| Compound | Symmetry | System | Theory | Remark | Fault energy per unit area [mJ/m²] |
|---|---|---|---|---|---|
| indium monophosphide | F4̄3m, No. 216 | APB on (110), with in-plane displacement from the ideal configuration, normal strain ε_⊥ = +3%, including work against constant σ_⊥ | PBEsol on r2SCAN geometries | not checked against measurements | 384 |
| SiC | F-43m | antiphase boundary on (110), after sliding sideways from the ideal structure, under 2% tensile biaxial strain in the plane | DFT (r2SCAN) | not checked against measurements | 2090 |